Q: What does LAK ΔSCF on r2SCAN geometries give for an N atom (bonded to 5 Ti at 1.95 to 2.42 Å; 2.9 Å from the defect's centre; 0.3 Å into the electrode from the electrode's outer plane) at O on N's site (0.3 Å into the electrode from the electrode's outer plane) in a stack of stack of HfO₂ (monoclinic, (010) orientation) between TiN(001) electrodes with its oxygen content raised by 7.5 atoms/nm² (remark: atoms' shifts narrowly missed their lab check; one small model of the interface)?
A: The core-level N 1s binding-energy shift (relative to the same atom without the defect) is 0.21 eV.

Q: What does HSE06 hybrid DFT give for a Zn_Cu center in cuprite copper(I) oxide (total magnetization (μB): 0 for q = +1, 1 for q = 0) (remark: such values missed their lab check)?
A: The emission width at 0 K (hole capture at charge 0) is 0.16 eV.

Task: estimate the r2SCAN with semicore states result for a Ga atom (bonded to 5 O at 1.90 to 1.99 Å) in amorphous In-Ga oxide (In:Ga = 1:1) (defect-free, quenched sample 7) (remark: such values missed their lab check; a learned potential made the glass).
Answer: quadrupole coupling C_Q of ⁷¹Ga 21.2 MHz

Task: estimate the PBEsol on HSE06 geometries result for C on O's site next to Li on Ga's site in β-Ga2O3 [C2/m] (charge +1, spin 1/2, on the Ga site with 6 O at a mean 2.00 Å and the O site with 4 Ga at a mean 2.01 Å, about Cs symmetry, nucleus: C with 2 O at 1.39 Å, 1 Ga at 2.01 Å and 1 Li at 2.11 Å, part of the defect and with the most spin) (remark: this charge is never the stable one).
Answer: isotropic ¹³C hyperfine coupling a 108 MHz, axial ¹³C hyperfine coupling b (A∥ = a + 2b) 60.0 MHz and net spin on the atom (in its Voronoi cell) 0.529 electrons

Task: estimate the r2SCAN meta-GGA result for a Zn atom (bonded to 4 O; 3.25 Å from the defect) at interstitial H (charge -1; as H on metal; nearest metals Ga at 1.6 Å, Zn at 2.2 Å, Ga at 2.5 Å, Zn at 2.9 Å and Zn at 3.0 Å) in amorphous Ga-Zn oxide (Ga:Zn = 1:1) (remark: such values missed their lab check; a learned potential made the glass; usually not the lowest form at this charge).
Answer: quadrupole coupling C_Q of ⁶⁷Zn -31.5 MHz and field-gradient asymmetry η 0.50

Task: estimate the harmonic transition-state theory on RPBE//rev-vdW-DF2 result for the reaction CH3OH* → CH3O* + H* on Al/Cu-terminated η2-CuAl(001) (axes b < c < a).
Answer: log10 of the forward rate constant in s⁻¹ (200 °C) 8.8, log10 of the forward rate constant in s⁻¹ (300 °C) 9.4, log10 of the forward rate constant in s⁻¹ (400 °C) 9.9, log10 of the backward rate constant in s⁻¹ (300 °C, per site at unit coverages) 2.4 and log10 of the reaction probability per collision from the gas (300 °C) -3.2

Task: estimate the LAK on r2SCAN geometries result for an O atom (bonded to 1 Ga and 3 Zn; 3.42 Å from the defect) at an O vacancy holding two H (charge +2; as one H on metal and a hydroxyl; the missing O was bonded to 1 Ga and 3 Zn; nearest metals Zn at 1.7 Å, Zn at 2.0 Å, Zn at 2.9 Å, Ga at 3.0 Å and Zn at 3.1 Å) in amorphous oxide of Ga and Zn in the atomic ratio 1:2 (remark: such values missed their lab check; a learned potential made the glass; includes a lasting rearrangement of the glass).
Answer: quadrupole coupling C_Q of ¹⁷O -1.90 MHz

Q: What does HSE06 on r2SCAN geometries give for an In atom (neighbours O at 2.05, 2.07, 2.09, 2.18 and 2.24 Å; nearest metal Zn at 2.90 Å; 2.28 Å from the defect) at an O vacancy (charge +2; the missing O was bonded to 4 In; nearest metals In at 2.1 Å, In at 2.3 Å, In at 2.5 Å, In at 2.6 Å and In at 3.3 Å) in amorphous In-Zn oxide (In:Zn = 2:1) (remark: such values missed their lab check, which had only other elements; a learned potential made the glass)?
A: The quadrupole coupling C_Q of ¹¹⁵In is -234 MHz and the field-gradient asymmetry η is 0.13.

Q: What does PBEsol on HSE06 geometries give for a nearest-neighbor Be_Ga–Ca_Ga pair in alpha-gallium(III) nitride (charge -1, spin 1/2, about C1 symmetry, nucleus: Ga with 4 N at 1.94 to 1.96 Å, 4.46 Å from the atom with the most spin) (remark: the sign means little, as η is near 1)?
A: The quadrupole coupling eQVzz/h of ⁶⁹Ga is -2.93 MHz.

Q: What does LAK on r2SCAN geometries give for an O atom (bonded to 1 In, 1 Ga and 2 Zn; to 1 In, 1 Ga and 1 Zn without the defect; 2.50 Å from the defect) at an O vacancy (charge +2; the missing O was bonded to 4 Zn; nearest metals Zn at 2.0 Å, Zn at 2.1 Å, Zn at 2.1 Å, Zn at 2.3 Å and Ga at 3.3 Å) in amorphous indium gallium zinc oxide with an atomic ratio of In:Ga:Zn = 5:1:6 (remark: such values missed their lab check; a learned potential made the glass)?
A: The quadrupole coupling C_Q of ¹⁷O is -2.53 MHz.

Task: estimate the r2SCAN+rVV10 result for one CO2 molecule in amorphous As2Se3 (at one cell's lowest site, centred 2.81 Å from the nearest atom of the undisturbed glass, closest contact O to As 3.11 Å) (remark: not checked against measurements; a learned potential made the glass).
Answer: solution energy (from the free gas, negative if bound) -0.29 eV and zero-point correction to the solution energy 0.02 eV

Task: estimate the r2SCAN meta-GGA result for a V_O–H complex near the Ge(001)/Al₂O₃ interface (a-Al₂O₃, 0.4 Å from interface 1 = upper Ge(001) surface in contact with Al₂O₃) (remark: one site in one model; includes a wider rearrangement of the stack; its rebonding leaves an atom further out short of a bond; not checked against measurements).
Answer: binding energy (positive if bound) relative to a free H atom (charge 0 before and after) 2.47 eV

Q: What does ωB97X-D3(BJ) give for gaseous TiCl3(dmp)⁺ (doublet, cation of: trichloro(3-dimethylaminopropyl)titanium) (remark: the ion is at best metastable)?
A: The zero-point energy is 4.719 eV.

Q: What does optB88-vdW//rev-vdW-DF2 give for the reaction Ir(C2H4)2(acac)* + O* → Ir(CH3C(O)CC(CH3)O)(C2H4)2* + OH* on Ir(111) precovered with 7.4 O per nm² (1.61 nm² cell, acac: acetylacetonate) (remark: the same calculation in rev-vdW-DF2 missed its lab check on clean surfaces' barriers; the clean surface's cell may differ in width)?
A: The energy of the transition state less that on the clean surface, both relative to the gas is 1.44 eV.

Task: estimate the r2SCAN on HSE06 geometries result for Al on Zr's site next to Al on Zr's site in monoclinic ZrO2 [P21/c] (charge -1, spin 1/2, about C1 symmetry, nucleus: Zr with 7 O at 2.09 to 2.25 Å, 4.0 Å from the atom with the most spin) (remark: this charge is never the stable one; the isotropic part is numerically unsure by about 3 MHz; the isotropic part lacks core polarization; in a test radical the isotropic part was over 25% off the all-electron value).
Answer: isotropic ⁹¹Zr hyperfine coupling a 0.12 MHz

Task: estimate the r2SCAN+rVV10 result for the removal of one surface atom as CF2(g) on diamond(111), with one H on each top C atom, after adsorbing 2.3 HF per nm² (0.88 nm² surface cell) (remark: not checked against measurements; a rebuilt layer, which a real surface needn't reach; an upper bound).
Answer: removal energy (at the easiest site found, with any ligands taken from the surface) 5.98 eV